Computed values

We ran GGA-PBE on CMoN2Ta2 (Amm2) and found that its mass density is 12.01 g/cm³, its average nearest-neighbour interatomic distance is 2.069 Å, its length of lattice vector a is 2.900 Å, its unit cell dimension b is 9.167 Å, its lattice parameter c is 5.180 Å and its ⟨d_NN⟩ (Mo site, 3-fold coordination) is 2.018 Å.